Computed values

Calculations on AlH$_{2}$(N(CH$_{3}$)$_{3}$) adsorbed at the Al-terminated (100) face of NiAl with rev-vdW-DF2 (remark: this method missed its lab check) yield an energy of formation from Al(s), CH$_{4}$(g), NH$_{3}$(g) and H$_{2}$(g) of 0.41 eV.

Calculations on the reaction W((CH3)3CN)2(N(CH3)2)2(g) + 4 N2H4(g) → W(s) + 12 HCN(g) + 17 H2(g) with r²SCAN+rVV10//rev-vdW-DF2 (remark: this method missed its lab check, putting depositions too far uphill) yield an electronic energy change of the reaction, ΔE of 23.23 eV, a reaction free energy at 200 °C with each gas at 1 bar of 2.94 eV, a reaction free energy at 300 °C with each gas at 1 bar of -0.35 eV and a reaction free energy at 400 °C with each gas at 1 bar of -3.68 eV.

With optB86b-vdW on r²SCAN geometries, we obtain for W on Mo's site in Mo3Al (Pm-3n) (rich limits set by the pure elements or spontaneous vacancies, ignoring other compounds) (remark: not checked against measurements) a defect formation energy of dissolved W, Mo-rich chemical potentials, bulk W reference of 0.22 eV and a defect formation energy of dissolved W, Al-rich chemical potentials, bulk W reference of -0.09 eV.

With PBEsol ΔSCF on r²SCAN+rVV10 geometries, we obtain for a C atom (in C5H12CuSi; bonded to 2 H, C and Cu) of the adsorbed product of the step O-H* + Cu(hfac)(vtms) → O-Cu(vtms)* + Hhfac (vtms = vinyltrimethylsilane) on hydroxylated monoclinic HfO$_{2}$($\bar{1}$11) surface (2.3 terminal OH/nm², 2.3 bridging OH/nm²) (at a coverage of 0.76/nm²) (remark: not checked against measurements; the product may have lower forms) a core-level C 1s binding-energy shift (relative to C bonded to 2 H, C and Cu in gaseous Cu(hfac)(vtms)) of -0.84 eV.

Calculations on a Ge-for-Al substitution paired with a Si-for-Al substitution in α-Al$_{2}$O$_{3}$ (R$\bar{3}$c) (charge -1, spin 1/2, about C3 symmetry, nucleus: O with 1 Si at 1.77 Å and 2 Al at 1.81 to 1.84 Å, 2.77 Å from the atom with the most spin, mean of 3 alike) with DFT-HSE06 (remark: this charge is never the stable one) yield an integrated p spin density inside the atomic PAW sphere of 0.017 electrons.

Calculations on NH$_{3}$-assisted hydrolysis of the Si–H bond of the silicon cluster model Si(SiH$_{3}$)$_{2}$(OH)-H in aqueous solution (3 additional explicit H₂O, etchant at 1 mol L⁻¹, associative reaction path) with ωB97M-V/C-PCM//B3LYP-D4 (remark: this method missed its lab check; no saddle was found, so a constrained structure stands in for it) yield a Gibbs energy of the Si–H cleavage transition state (TS2) at 25 °C measured from the reactants at infinite separation of 79.4 kJ mol⁻¹.

With HSE06 on r²SCAN+rVV10 geometries, we obtain for an α-PbO$_{2}$-type TiO$_{2}$ supercell of 16 formula units with 1 Ti replaced by Sc and another 1 by V (most stable arrangement identified, P1 cell fully relaxed at 0 GPa) (remark: not checked against measurements; the α-PbO2-type cell's phonons weren't tested) a calculated bandgap energy of 3.67 eV.

Calculations on a Br-for-O substitution in ordered Hf$_{0.5}$Zr$_{0.5}$O$_{2}$ (P2$_{1}$) (ordered alloy, 2a site coordinated by 2 Zr, 1 Hf and 1 O at an average distance of 2.21 Å) with DFT-HSE06 (remark: the carriers may be the host's own; the host's gap may be too narrow; this method missed its lab check) yield a (+/0) charge transition level above the VBM of 5.00 eV and a (+/0) charge transition level below the CBM of 0.74 eV.